Computed values

crystal & space group & method & electron effective mass for density of states calculations [mₑ] & effective density of states at the conduction band edge at room temperature [cm⁻³] & energy difference between the first and second conduction bands [eV] & hole eff. mass [mₑ] & hole density-of-states effective mass [mₑ] & N_V (300 K) [cm⁻³] \\
\hline
BaHgSiS4 & Ama2 & r2SCAN+rVV10 & 4.0 & 2e+20 & 0.11 & 0.85 & 1.2 & 3.1e+19 \\